First-principles data

crystal; space group; system; theory; remark; result
Sc3Ir2Zn3; P-62m; -; DFT (r2SCAN); -; "magnitude of e²qQ/h at the Ir site 431 MHz; highest Ir NQR frequency 215 MHz"
orthorhombic K2Se3(110)/cubic PbSe(111) interface; -; -; r²SCAN+rVV10 with HSE06 band edges; this method missed its lab check; conduction band offset of the film with respect to the substrate 0.41 eV
Ge4Ti6Y; R-3m; -; DFT (r2SCAN); -; "Curie point Tc 258 K; mean-field estimate of the ordering temperature 383 K; Weiss constant θ 383 K"
EuO4SrTi; I4mm; -; r²SCAN+U; -; Weiss constant θ 9.2 K
Ga4IrRhSr2; Amm2; Ir-193 Moessbauer spectrometry; DFT (r2SCAN); -; "Ir quadrupole splitting 2.85 mm/s; electric field gradient Vzz at Ir 18.5 ×10²¹ V/m²; (Vxx − Vyy)/Vzz at the Ir site 0.04"
Sc5Pt2Sb; I4/mcm; -; DFT (r2SCAN); -; "electric field gradient Vzz at Pt 18.0 ×10²¹ V/m²; (Vxx − Vyy)/Vzz at the Pt site 0.05"
S2Sn; R-3m; p-type carriers; HSE06 + spin-orbit coupling; -; "thermopower S with 1e+18 carriers/cm³ at 600 K 796 μV/K; thermopower S with 1e+19 carriers/cm³ at 600 K 598 μV/K; thermopower S with 1e+20 carriers/cm³ at 600 K 400 μV/K; thermopower S with 1e+21 carriers/cm³ at 600 K 207 μV/K"
Ca5PSb2; Pnma; -; r²SCAN+rVV10; -; formation energy from the elements -1.26 eV atom⁻¹
As2CaFe2; I4/mmm; -; r²SCAN + spin-orbit coupling; -; "magnetocrystalline anisotropy constant 0.34 MJ/m³; MAE 0.098 meV per magnetic atom"
GeMgN4Sr3; Pnna; -; DFT (r2SCAN); -; polaron effective mass mp* (holes) 2.8 m_0
Bi2OS2; P4/nmm; lead dopant on a bismuth site, 2c site (0.25, 0.25, 0.63); hybrid DFT (HSE06); further charges may be stable; "ε(-/0) − Ev 0.02 eV; Ec − ε(-/0) 1.26 eV"
Ca3O6Ru; R-3; -; hybrid DFT (HSE06); -; calculated energy band gap 0.97 eV
IrRu5Zr6; Immm; -; DFT (r2SCAN); -; "electric field gradient Vzz at Ir 1.66 ×10²¹ V/m²; (Vxx − Vyy)/Vzz at the Ir site 0.20; magnitude of e²qQ/h at the Ir site 32.7 MHz; highest Ir NQR frequency 16.4 MHz"
I8LiNp2; P-1; -; r²SCAN+rVV10; -; "average partial charge on lithium by Bader partitioning 0.91 e; average partial charge on neptunium by Bader partitioning 1.85 e; average partial charge on iodine by Bader partitioning -0.58 e"
O15Ru4Sr5; P-3c1; -; DFT (r2SCAN); -; "magnon bandwidth 81 meV; smallest spin wave velocity 18 km s⁻¹"
CoSiTb; P4/nmm; -; DFT (r2SCAN); -; Weiss constant θ without 4f-electron moments -130 K